First-principles data

## tetragonal Al2Au2Ba (I4/mmm), at 0.5 GPa
DFT-PBEsol results
DOS within ~0.2 eV of EF: 0.660 states/eV per atom
enthalpy relative to the P4/nmm phase: 70.83 meV/atom